At the HSE06 level, N substituting for O near the a-HfO2/a-InGaZn4O7 interface (5.5 Å into the amorphous HfO2 from interface 2, at a site bonded to 4 Hf) (remark: one site in one model) shows a total spin moment in charge state +3 of 2 μ_B, a d(N–O), shortest bond of the N atom, q = +3 of 1.236 Å, a net atomic charge on the N atom from IAO population analysis, charge state +3 of -0.11 e and a largest atomic Hirshfeld spin population, on N, charge state +3 of 1.16 μ_B.
At the HSE06 level, oxygen interstitial close to the amorphous Al2O3/amorphous In3GaZn2O8 interface (3.6 Å into the amorphous Al2O3 from interface 1, bonded to 1 Al + 1 In + 1 O at charge +1, bonded to 3 Al at charge -2) (remark: one site in one model; its depth differs with its charge) shows a total spin moment in charge state +1 of 1 μ_B, a shortest bond length of the O atom, to O, charge state +1 of 1.301 Å, a net atomic charge on the O atom from IAO population analysis, charge state +1 of -0.23 e and a largest atomic Hirshfeld spin population, on O, charge state +1 of 0.52 μ_B.
According to HSE06, C on O's site with added H near the interface of amorphous Al2O3 on bixbyite In2O3(001) (0.4 Å into the amorphous Al2O3 from interface 1) (remark: one site in one model) has a total spin moment in charge state +2 of 1 μ_B and a largest atomic Hirshfeld spin population, on C, charge state +2 of 0.36 μ_B.
According to r²SCAN, an extra yttrium atom in amorphous hydrogenated silicon carbide (a-SiC:H) with H content of 42% (charge +1, mean over cells) (remark: the glass is a bond-switching model) has a total spin moment at the initial state (IS) of the hop of 0.0 μ_B, a dNN(Y) in the initial state of migration of 2.03 Å and a distortion energy of the amorphous matrix in the initial state of migration of 4.14 eV.
At the HSE06 level, C substituting for Si close to the interface between SiO2 and 4H-SiC(1-100) (5.8 Å into the amorphous SiO2 from interface 1, at a site bonded to 4 O) (remark: one site in one model) shows a total spin moment in charge state 0 of 0.00 μ_B, a d(C–O), shortest bond of the C atom, q = 0 of 1.197 Å and a net atomic charge on the C atom from IAO population analysis, charge state 0 of 0.75 e.
According to HSE06, a Si dangling bond (backed by three O) with added OH near the interface of SiO2 on Si0.5Ge0.5(001) strained to Si (3.2 Å into the amorphous SiO2 from interface 2) (remark: one site in one model) has a total spin moment in charge state 0 of 0.00 μ_B.
According to HSE06, an As-site vacancy near the interface of Al2O3 atop As-terminated GaAs(001) (9.4 Å into the GaAs from interface 1, the upper As-terminated (001) face of GaAs against Al2O3, at a site bonded to 4 Ga) (remark: one site in one model; the defect moves or rebonds away from this site) has a total spin moment in charge state -3 of 0.00 μ_B and a minimum Ga–Ga distance across the vacancy (q = -3) of 2.41 Å.
At the HSE06 level, interstitial O near the interface of Hf0.5Zr0.5O2/SiO2 on Si(001) (0.9 Å into the amorphous SiO2 from interface 1, the upper (001) face of Si against SiO2, bonded to 2 Si at charge +1, bonded to 2 Si at charge -2) (remark: one site in one model; the defect moves or rebonds away from this site; its depth differs with its charge) shows a total spin moment in charge state -2 of 0.00 μ_B, a d(O–Si), shortest bond of the O atom, q = -2 of 1.585 Å and a net atomic charge on the O atom from IAO population analysis, charge state -2 of -0.92 e.
According to HSE06, a regular Hf atom (as a self-trapping site) near the interface of HfO2/nitrided SiO2 on Si(001) (3.3 Å into the amorphous HfO2 from interface 3, the second interface of SiO2 with HfO2, at a site bonded to 5 O) (remark: one site in one model) has a total spin moment in charge state 0 of 0.00 μ_B.
According to HSE06, nitrogen on the oxygen site with added hydrogen near the interface of a-Al2O3 on a-InGaZn4O7 (0.3 Å into the amorphous Al2O3 from interface 1) (remark: one site in one model) has a total spin moment in charge state +1 of 1 μ_B and a largest atomic Hirshfeld spin population, on N, charge state +1 of 0.59 μ_B.
At the HSE06 level, a Si vacancy near the Al2O3/4H-SiC(0001) interface (3.3 Å into the 4H-SiC from interface 1, the Si face, (0001), of 4H-SiC against Al2O3, at a site bonded to 4 C) (remark: one site in one model; the defect moves or rebonds away from this site) shows a total spin moment in charge state 0 of 2 μ_B, a minimum C–C distance across the vacancy (q = 0) of 1.56 Å and a largest atomic Hirshfeld spin population, on C, charge state 0 of 0.48 μ_B.
At the HSE06 level, a gallium vacancy near the interface of SiO2 with the two polar faces of Al0.25Ga0.75N (5.8 Å into the Al0.25Ga0.75N from interface 1, the metal face, (0001), of Al0.25Ga0.75N against SiO2, at a site bonded to 4 N) (remark: one site in one model) shows a total spin moment in charge state -3 of 0.00 μ_B and a minimum N–N distance across the vacancy (q = -3) of 3.53 Å.
At the HSE06 level, an O vacancy with added H and OH near the interface of SiO2 on Si(001) (model 2) (0.8 Å into the Si from interface 1) (remark: one site in one model) shows a total spin moment in charge state +2 of 0.00 μ_B.
According to RPBE-D3(0) on r²SCAN+rVV10 geometries, one C atom on free-standing monolayer h-BN with a Stone–Wales defect (the relaxed defect's two sides differ, and one is called the upper, where it lands from below) (remark: bonds of the sheet break open; the atom heals the defect) has a total m_spin of 2 μ_B.
According to HSE06, a Si vacancy with added H near the interface of SiO2 on Si0.75Ge0.25(001) strained to Si (0.9 Å into the Si0.75Ge0.25 from interface 1) (remark: one site in one model; the passivant doesn't stay bonded at the defect; the defect moves or rebonds away from this site) has a total spin moment in charge state +1 of 0.00 μ_B, a d(H–Si), shortest bond of the H atom, q = +1 of 1.493 Å and a net atomic charge on the H atom from IAO population analysis, charge state +1 of -0.09 e.
According to HSE06, an O vacancy with added 2 F near the interface of amorphous HfO2 on amorphous SiO2 (1.5 Å into the amorphous SiO2 from interface 1) (remark: one site in one model) has a total spin moment in charge state 0 of 0.00 μ_B.